Simulation summary

Within r2SCAN, an O atom (bonded to 1 In, 2 Ga and 1 Zn; 2.87 Å from the defect) at an O vacancy holding two H (charge +2; as one H on metal and a hydroxyl; the missing O was bonded to 1 In, 1 Ga and 2 Zn; nearest metals Ga at 1.8 Å, In at 2.1 Å, Zn at 2.4 Å, Zn at 2.5 Å and In at 3.5 Å) in amorphous InGaZnO4 (cooled at 270 K/ps) (remark: not checked against measurements; a learned potential made the glass; without the cell's charged background, about 0.2 eV higher per unit of positive charge; with the core hole its sign may differ) is found to have an initial-state O 1s binding-energy shift (relative to its element's mean in the defect-free film) of 0.82 eV and an initial-state O 1s binding-energy shift (relative to the same atom without the defect) of 0.10 eV.